Computed values

Neutral interstitial fluorine in Sr$_2$Zr$_2$Sb$_2$OF$_2$ (space group I4/mmm, tetragonal) (periodic cell with 36 atoms) was studied in HSE12s, where its average DOS within approximately ±0.4 eV of the Fermi level equals 0.230 states/eV per atom.

A neutral lanthanum antisite on the hafnium site in NaLaHf$_2$O$_6$ (space group Imm2, orthorhombic) (periodic cell with 30 atoms) was studied in HSE06, where its average outward displacement of the defect's nearest neighbors equals 0.167 Å and its largest host-atom relaxation distance equals 1.112 Å.

Within SevenNet-l3i5 (machine-learned potential), a (110) slab of HfIrCoIn (space group F$\bar{4}$3m, cubic) (film 9.0 angstroms in thickness) is found to have an E$_{surf}$ of 1.2 J/m^2.

Within LDA, a neutral titanium vacancy (next to 6 N) in Ti$_3$GaCN (space group P$\bar{3}$m1, trigonal) (48-atom host supercell, chemical potentials taken from the elemental phases) (remark: doubtful: it includes the strain energy of another functional's geometry) is found to have a formation energy E$_f$ of 4.0 eV.

CaMgC$_3$ (space group Pmn2$_1$, orthorhombic) was studied in AM05, where its K$_0$ equals 73 GPa.

Within HSE06, substitutional silver on the gold site (next to 8 Au and 4 Mo) in MoNiAu$_2$ (space group P4mm, tetragonal) (1 in every 16 substituted) (remark: doubtful: the cells may differ in a second way, such as a distortion that only some of them made, so their differences needn't come from the stated change) is found to have an average DOS within approximately ±0.4 eV of the Fermi level of 0.449 states/eV per atom.

A (010) slab of LuHOSe (space group P2$_1$/m, monoclinic) (film 7.8 angstroms in thickness) was studied in TASK, where its electron affinity χ equals 1.0 eV.

Within LDA, Ag$_2$CuSn$_2$ (space group Fmmm, orthorhombic) is found to have an average DOS within approximately ±0.4 eV of the Fermi level of 0.377 states/eV per atom.

Within optPBE-vdW, a (010) slab of Y$_6$RhZn$_5$ (space group Cmmm, orthorhombic) (film 14.8 angstroms in thickness) is found to have a work function Φ of 3.7 eV.

Within PBEsol, substitutional ruthenium on the indium site (6-fold site) in In$_3$S$_4$ (space group I4$_1$/amd, tetragonal) (1 in every 12 substituted) is found to have a ΔE$_{sub}$ of -0.7 eV.

TbNi2Si2 (100) (space group I4/mmm) (5.9 Å thick film) was studied in PBEsol, where its E$_{surf}$ equals 2.0 J/m^2.

Within PBEsol, substitutional gold on the nickel site in NiCuGa$_4$ (space group Fmmm, orthorhombic) (1 in every 4 substituted) is found to have a ΔE$_{sub}$ of 0.7 eV.

CsIrS2 (11-20) (space group P63/mmc) (9.4 Å thick film) was studied in PET-MAD-S 1.6 (machine-learned potential), where its E$_{surf}$ equals 0.7 J/m^2.

Within LDA, the (100) surface of YFePdSi2 (space group I-4m2) (11.8 Å film) is found to have a magnetic moment of 0.1 Bohr magnetons per atom.

Within MS-PBEl, a neutral sulfur antisite on the arsenic site in La$_6$As$_2$SeS$_3$ (space group C2/m, monoclinic) (periodic cell with 36 atoms) is found to have an average DOS within approximately ±0.4 eV of the Fermi level of 0.474 states/eV per atom.

Within rSCAN, neutral interstitial nitrogen in GaAlBN$_3$ (space group Cmc2$_1$, orthorhombic) (24-atom host supercell, chemical potentials taken from the elemental phases) (remark: doubtful: it includes the strain energy of another functional's geometry) is found to have a formation energy E$_f$ of 2.6 eV.

CuCd$_2$GaS$_4$ (space group Cm, monoclinic) was studied in HSE03, where its calculated VBM–CBM gap equals 0.9 eV.

Within PBEsol, a (10$\bar{1}$0) thin film of MgLaPd$_2$Ge$_2$ (film thickness ~8 Å, plane indexed on the ordered lattice) is found to have an average DOS within approximately ±0.2 eV of the Fermi level of 0.605 states/eV per atom.

Measurements on Fe (Im-3m) find a Poisson's ratio of 0.29 (Armco iron) and a longitudinal speed of sound of 5.96 km/s (298 K, Armco iron). Measurements on Fe (bcc, Im-3m) find a transverse speed of sound of 3.1 km/s (298 K). Measurements on Fe (phase not stated) find a Debye temperature of 470 K (mostly from low-temperature calorimetry). Within r²SCAN, Fe (iron) (space group Fm$\bar{3}$m, cubic) is found to have a Poisson's ratio ν$_H$ in the Hill approximation of 0.253, a longitudinal wave velocity of the polycrystalline aggregate of 7.776 km/s, a v$_t$ (polycrystal) of 4.471 km/s and a Debye temperature from elastic constants of 687.8 K.

Within HSE06, substitutional niobium on the tantalum site (next to 12 Cr, 3 Hf and 1 Ta) in HfTa$_2$Cr$_8$Al (space group P3m1, trigonal) (1 in every 6 substituted) is found to have a ΔE$_{sub}$ of 0.3 eV.

Within HSE06, substitutional sulfur on the tellurium site in Mg$_2$AgAlTe$_4$ (space group I$\bar{4}$2m, tetragonal) (1 in every 20 substituted) is found to have a calculated largest spacing between adjacent energy levels near the Fermi level of 2.651 eV and a calculated electronic gap between occupied and empty levels of 2.651 eV.

Within LAK, neutral interstitial sulfur in LaScNiS$_3$ (space group P2$_1$/m, monoclinic) (24-atom host supercell, chemical potentials taken from the elemental phases) (remark: doubtful: it includes the strain energy of another functional's geometry) is found to have a formation energy E$_f$ of 0.7 eV.

Within r2SCAN+rVV10, TaW$_4$Mo (space group P2$_1$/m, monoclinic) is found to have an average DOS within approximately ±0.4 eV of the Fermi level of 0.393 states/eV per atom.

Within HISS, a (001) slab of SnGe$_3$ (space group Cmcm, orthorhombic) (H-terminated 6.3 Å slab) (remark: doubtful: this k-mesh is coarse for a metal) is found to have an E$_{vac}$ − E$_{VBM}$ of 5.1 eV.

Within rVV10, a two-dimensional crystal of HRhS$_2$ (space group Pmn2$_1$, orthorhombic) (1L nanosheet) is found to have an E$_{vac}$ − E$_{VBM}$ of 5.6 eV.

NbAuAl (space group P$\bar{6}$m2, hexagonal) was studied in LDA, where its average DOS within approximately ±0.4 eV of the Fermi level equals 0.651 states/eV per atom.

Within PBEsol+DMFT, a neutral S vacancy (site 1 of 2) in VS2N3Br2 (space group P-1) (32-atom cell) is found to have a maximum PM-phase persistent d-shell moment of 2.056 Bohr magnetons and a largest unscreened (instantaneous) d-shell local moment of 2.464 Bohr magnetons.

Within PBEsol, a (010) slab of WInO$_4$ (space group Cmmm, orthorhombic) (film 14.1 angstroms in thickness) is found to have an E$_{surf}$ of 0.7 J/m^2.

Within GW (G₀W₀@r2SCAN), a neutral oxygen vacancy (site 1 of 2) in Ca$_2$ZnO$_3$ (space group Immm, orthorhombic) (periodic cell with 30 atoms) is found to have a calculated electronic gap between occupied and empty levels of 2.178 eV.

Within TASK, substitutional phosphorus on the selenium site (site 2 of 5) in Sn$_4$S$_3$Se$_5$ (space group P3m1, trigonal) (1 in every 15 substituted) is found to have a M$_{tot}$ per cell of 1 Bohr magnetons and a maximum local spin moment of 0.330 Bohr magnetons.

Neutral interstitial carbon in VTaC$_2$ (space group P3, trigonal) (36-atom host supercell, chemical potentials taken from the elemental phases) was studied in r2SCAN+SOC (remark: doubtful: it includes the strain energy of another functional's geometry), where its formation energy E$_f$ equals -0.3 eV.

A neutral sulfur vacancy (site 4 of 4) in Cd$_5$HgS$_4$Se$_2$ (space group P3m1, trigonal) (periodic cell with 36 atoms) was studied in DSH, where its calculated largest spacing between adjacent energy levels near the Fermi level equals 1.899 eV and its calculated electronic gap between occupied and empty levels equals 1.899 eV.